[PBEsol] MnGaB (#12): atomic volume = 10 Å^3/atom